Computed values

tetragonal BeTe₄Zn₃(100) slab in I-42m, no. 121, 8.9 Å thick film by SevenNet-0+D3(BJ) (machine-learned potential) -> surface formation energy 0.9 J m-2
rhombohedral TiZn₆(0001) slab in R-3m, no. 166, 20.7 Å thick film by DFT-PBEsol -> surface formation energy 1.2 J m-2
tetragonal NOSbTh₂(100) slab in I-4m2, no. 119, 6.0 Å thick film by SCAN+rVV10 -> E_vac − E_F 2.7 eV
V4Rh in C2/m, (010) surface, 8.3 Å film by optB88-vdW (remark: doubtful: it includes the strain energy of another functional's geometry) -> surface formation energy 2.7 J m-2
hexagonal GaLaPt₂ in P6₃/mmc, no. 194 by r2SCAN+SOC -> density of states N(E) averaged over approximately E_F ± 0.2 eV 0.454 states/eV per atom
ilmenite-type LiNbO3 in R-3, Ba substituting for Nb, 1 in 8 by DFT-HSE06 (remark: doubtful) -> calculated widest band gap in the vicinity of the Fermi level 2.693 eV; vs experiment: undoped LiNbO3 (R3c): band gap 4.0 eV (approximate value)
rhombohedral Co₃Hf₂Sc₂ in R-3m, no. 166 by PET-OMat-S (machine-learned potential) -> enthalpy of formation -0.3 eV/atom
monoclinic F₈MgSb₂ in C2/m, no. 12 by SCAN (remark: doubtful: it includes the strain energy of another functional's geometry) -> enthalpy of formation -2.8 eV/atom
orthorhombic AgIrMoW(010) slab in Pmm2, no. 25, 6.7 Å thick film by DFT-HSE06 -> density of states N(E) averaged over approximately E_F ± 0.2 eV 0.536 states/eV per atom
rhombohedral SSc₂Se in R3m, no. 160, neutral scandium-site vacancy (site 2 of 2), cell size N_atoms = 52 by DFT-r2SCAN -> mean radial displacement of the defect's first coordination shell (positive outward) 0.033 Å, maximum host-atom displacement 0.108 Å
monoclinic CuF₂O₂ in C2/m, no. 12 by r2SCAN+D3(BJ)-ATM -> largest atomic spin magnetic moment 0.777 Bohr magnetons
Sc4TiN4 in I4/m by PET-OMat-S (machine-learned potential) -> enthalpy of formation -1.7 eV/atom